Simulation summary

* NbPdCu4 [F-43m, cubic], V_Pd (q = 0) defect, 24 atoms/cell: r2SCAN meta-GGA avg. 1NN radial relaxation around the defect (+ outward, − inward) -0.011 Å, max. displacement of host atoms 0.013 Å
* CrAuSe4 [P2/m]: WC maximum local spin moment 3.082 Bohr magnetons
* Co2ZnGe [P4/mmm, tetragonal], (110) facet, 4.0 Å thick film: DFT (PBEsol) surface energy per unit area 1.70 J/m2
* Sc2NiIn2Sn4 [Cmmm]: DFT-LDA density of states within about 0.2 eV of the Fermi energy 0.541 states/eV per atom